{"compound": "bimolecular gas-phase abstraction step OH + RhH(PF3)4 → H2O + Rh(PF3)4", "method": "PBE0-D3(BJ) on a saddle from the learned potential OrbMol-v2", "remark": "not checked against measurements; DFT didn't confirm this saddle", "transition-state electronic energy relative to the separated reactants (doublet path) [kJ/mol]": -1.3}
{"compound": "β-Si3N4(0001) with 6.0 F and 6.0 NH per nm²", "system": "band of the N-H stretch of weakly hydrogen-bonded NH bonded to two Si (9 modes per cell), 1.5 nm² cell", "method": "PBEsol", "mean length of the stretching bonds [Å]": 1.023}
{"compound": "gaseous PO2I", "system": "name: iododioxophosphorus", "method": "binary-encounter-Bethe (BEB) theory on G0W0 levels//ωB97X-D3(BJ)", "remark": "not checked against measurements", "electron energy at the peak of the ionization cross section [eV]": 76}
{"compound": "WCl5-adsorbed hydroxylated m-HfO2 (001) surface, 7.6 bridging OH groups/nm²", "system": "coverage 0.95 per nm², intact", "method": "r2SCAN+rVV10", "remark": "not checked against measurements; a bond of the surface opens", "adsorption energy (negative if bound) [eV]": -2.76}
{"compound": "solid Ni(thd)2(phen)", "system": "molecular crystal, space group P-1, 2 formula units per primitive cell, an ordered model of a disordered crystal", "method": "rev-vdW-DF2", "mean Ni-O bond length [Å]": 2.023, "mean Ni-N bond length [Å]": 2.044, "shortest intermolecular O-H contact [Å]": 2.28, "shortest intermolecular C-H contact [Å]": 2.59, "shortest intermolecular C-C contact [Å]": 3.24, "shortest intermolecular Ni-C contact [Å]": 4.33}
{"compound": "amorphous In-Ga-Zn oxide (In:Ga:Zn = 2:1:3)", "system": "Zn atom (bonded to 4 O; 3.59 Å from the defect) at an O vacancy (charge +2; the missing O was bonded to 3 In and 1 Ga; nearest metals In at 2.2 Å, In at 2.3 Å, In at 2.5 Å, Ga at 2.6 Å and Ga at 3.1 Å)", "method": "r2SCAN", "remark": "such values missed their lab check; a learned potential made the glass; the sign means little, as η is near 1", "quadrupole coupling C_Q of ⁶⁷Zn [MHz]": 16.4, "field-gradient asymmetry η": 0.93}
{"compound": "the reaction WOF* → WF* + O* on Si-terminated tetragonal WSi2(112) precovered with 9.6 O per nm²", "system": "1.24 nm² cell", "method": "harmonic transition-state theory on rev-vdW-DF2", "remark": "this method missed its lab check on clean surfaces' barriers; the surface itself rearranges; the layer rearranges into a higher form than its reference, and a lower one may exist; the layer has a lower arrangement that the search missed; the barrier may be too high, as the path starts above the reactants' lowest state; the saddle has no imaginary mode on a rigid slab; the search may have missed a lower arrangement of the layer; may include a further rebuilding of the surface; the barrier may be too low, as DFT didn't follow the whole path", "log10 of the forward rate constant in s⁻¹ (200 °C)": -8.6, "log10 of the forward rate constant in s⁻¹ (300 °C)": -4.9, "log10 of the forward rate constant in s⁻¹ (400 °C)": -2.2}
{"compound": "InAl7N8", "space_group": "Cm, monoclinic", "system": "substitutional vanadium impurity at the aluminum site, an ordered alloy, on the 4b site with 4 N neighbours at a mean 1.90 Å", "method": "r2SCAN with HSE06 band edges", "remark": "such peaks were too low in GaN; this method missed its lab check on levels", "emission peak if radiative (hole capture at charge 0) [eV]": 1.78}
{"compound": "fluorite calcium fluoride", "system": "P(F) center, with the pure elements as reservoirs", "method": "rev-vdW-DF2 with HSE06 band edges", "remark": "not checked against measurements", "most stable charge with Fermi level in mid gap [e]": 2}
{"compound": "pre-reaction complex of the gas-phase oxidative addition PtCl2(CO)2 + HF → PtHCl2F(CO)2", "system": "singlet", "method": "ωB97X-D3(BJ)", "F-H distance (bond that the reaction breaks) [Å]": 0.94, "F-H Mayer bond order (bond that the reaction breaks)": 0.91, "Pt-F distance (bond that the reaction forms) [Å]": 3.45, "Pt-F Mayer bond order (bond that the reaction forms)": 0.04, "Pt-H distance (bond that the reaction forms) [Å]": 3.05, "Pt-H Mayer bond order (bond that the reaction forms)": 0.00}
{"compound": "Ga7AlAs8", "space_group": "F-43m", "system": "interstitial Ru, an ordered alloy", "method": "DD-RSH-CAM", "remark": "a lower state may be missing; a charge may not be stable; this method missed its lab check", "highest stable charge [e]": 2}
{"compound": "zinc telluride", "system": "P(Te) center, charge -1", "method": "PBEsol", "on-site force constant of P (in any direction) [eV/Å²]": 11.0}
{"compound": "α-alumina", "space_group": "R-3c, rhombohedral", "system": "Cl(O)–Y(Al) pair, charge +2, spin 1/2, about C1 symmetry, nucleus: O with 3 Al at 1.86 to 1.94 Å and 1 Y at 2.09 Å, 2.2 Å from the atom with the most spin", "method": "HSE06", "principal ¹⁷O hyperfine value (smallest in size) [MHz]": -20.4, "principal ¹⁷O hyperfine value (middle in size) [MHz]": -20.8, "principal ¹⁷O hyperfine value (largest in size) [MHz]": -115, "core-polarization part of the isotropic ¹⁷O hyperfine coupling [MHz]": 25.8}
{"compound": "molybdenum disilicide", "space_group": "I4/mmm, tetragonal", "system": "diffusion of interstitial manganese", "method": "optB86b-vdW on r2SCAN geometries", "remark": "not checked against measurements; a lower path may be missing", "migration barrier (within the (001) plane) [eV]": 2.06}
{"compound": "Al(C2H5)2(CH3O) on aluminum-terminated D0₂₃-structured ZrAl3(110)", "method": "rev-vdW-DF2", "remark": "some starts fell apart, so it may be short-lived", "zero-point energy change on adsorption [eV]": 0.01, "net Bader charge on the adsorbate [e]": -1.07, "work function change on adsorption (one adsorbate per 1.47 nm²) [eV]": -0.36, "highest harmonic wavenumber of the adsorbate [cm-1]": 3027}
{"compound": "Si40C44H60 model of a-SiC:H at 42 at% H", "system": "reaction Si-C + HCl → Si-Cl + H-C of one molecule with one Si-C bond, at one 1.92 Å bond picked as typical, with the attacked Si bonded to 4 C, and the leaving C to 2 H and 2 Si at angles of 103°, 109° and 120° to the bond", "method": "r2SCAN+rVV10", "remark": "this method missed its lab check on reaction energies; the glass is a bond-switching model", "reaction energy (from the free gas and the empty glass, negative if favourable) [eV]": 1.68}
{"compound": "gallium arsenide", "system": "B(Ga)–V(Ga) pair, charge 0, spin 3/2, about Cs symmetry, nucleus: As with 4 Ga at 2.45 to 2.47 Å, 8.35 Å from the atom with the most spin", "method": "DD-PBE0 on HSE06 geometries", "remark": "the ground state is unsure; rough, as it's sensitive to the k-mesh", "quadrupole coupling eQVzz/h of ⁷⁵As [MHz]": 17.9}
{"compound": "amorphous SiO2 with 4.1 × 10¹⁴ F atoms/cm²", "system": "etch step (*O)2SiF2 + ClF3(g) → (*O)SiF3 + *OClF2 (ClF3 breaking the Si-O back bond; once the site has reacted with 1 HF), at the Si that starts bonded to F at 1.56, F at 1.57, O at 1.60 and O at 1.60 Å, whose 1.60 Å bond breaks, 1.45 nm² cell", "method": "r2SCAN+rVV10", "remark": "not checked against measurements; one patch of a glass that a learned potential made; one site of one small amorphous model; the surface is metastable, as it has a lower form", "adsorption energy before reaction (negative if bound) [eV]": -0.48, "reaction energy (from the separated reactants to the product) [eV]": -0.43, "reaction energy (from the separated reactants to the product, at the best site found) [eV]": -1.11}
{"compound": "amorphous Ta2O5 with 4.7 OH per nm²", "system": "O atom (in C4H13N2OTi; bonded to H and Ti; donating an H bond to O) of the adsorbed product of the step O-Ti(NMe2)3* + H2O → O-Ti(NMe2)2(OH)* + HNMe2 (earlier: Ti(NMe2)4 binds at O-H and loses NMe2 as HNMe2), coverage 0.79 per nm²", "method": "r2SCAN ΔSCF on r2SCAN+rVV10 geometries", "remark": "not checked against measurements; one small patch, and a learned potential made the glass; the surface is metastable, as it has a lower form; the product may have lower forms", "core-level O 1s binding-energy shift (relative to O bonded to 2 H in gaseous H2O) [eV]": -4.21, "initial-state part of the O 1s shift (relative to O bonded to 2 H in gaseous H2O) [eV]": -0.44, "final-state (screening) part of the O 1s shift (relative to O bonded to 2 H in gaseous H2O) [eV]": -3.77}
{"compound": "amorphous oxide with a metal composition of In:Ga:Zn = 5:1:6", "system": "In atom (bonded to 6 O at 2.09 to 2.30 Å), defect-free, quenched sample 7", "method": "r2SCAN with semicore states", "remark": "such values missed their lab check, which had only other elements; a learned potential made the glass", "quadrupole coupling C_Q of ¹¹⁵In [MHz]": -170}
{"compound": "amorphous In-Ga-Zn oxide (In:Ga:Zn = 2:3:1)", "system": "In atom (bonded to 6 O at 2.09 to 2.30 Å), defect-free, quenched sample 6", "method": "LAK on r2SCAN geometries", "remark": "such values missed their lab check, which had only other elements; a learned potential made the glass", "quadrupole coupling C_Q of ¹¹⁵In [MHz]": 119}
{"compound": "bond-breaking step H2O2* → OOH* + hydrogen adatom on molybdenum (110) with a preadsorbed CO density of 12.5 nm⁻²", "system": "1.12 nm² cell", "method": "RPBE//rev-vdW-DF2", "remark": "the barrier may be far too high, as the path may not begin at the reactant's lowest pose; any barrier to entering the layer is left out; only an estimate, as no saddle converged; a reactant or product has no intact minimum", "energy of the transition state relative to the gas-phase reactant [eV]": 1.65}
{"compound": "amorphous oxide with a metal composition of In:Ga:Zn = 4:1:1", "system": "O atom (bonded to 2 In and 2 Ga; 3.50 Å from the defect) at interstitial H (charge -1; as a hydroxyl; nearest metals In at 2.5 Å, In at 2.5 Å, Zn at 2.5 Å, In at 2.8 Å and In at 3.0 Å)", "method": "LAK on r2SCAN geometries", "remark": "such values missed their lab check; a learned potential made the glass; metals trap two of the electrons, and in HSE06 such forms are almost never as stable as charge +1; includes a lasting rearrangement of the glass", "quadrupole coupling C_Q of ¹⁷O [MHz]": -2.98}
{"compound": "HZO", "space_group": "Pc, monoclinic", "system": "N(O)–Y(Zr) pair, polar orthorhombic phase, Hf and Zr in alternate (001) planes, charge +2, on the O site with 2 Hf at 2.04 to 2.13 Å and 1 Zr at 2.17 Å, atom: N with 2 O at 1.47 to 1.48 Å and 2 Hf at 2.11 to 2.27 Å, part of the defect", "method": "r2SCAN ΔSCF", "remark": "such values missed their lab check", "core-level N 1s binding-energy shift (relative to N on O's site at charge -1) [eV]": 6.21, "initial-state part of the N 1s shift (relative to N on O's site at charge -1) [eV]": 5.55, "final-state (screening) part of the N 1s shift (relative to N on O's site at charge -1) [eV]": 0.66}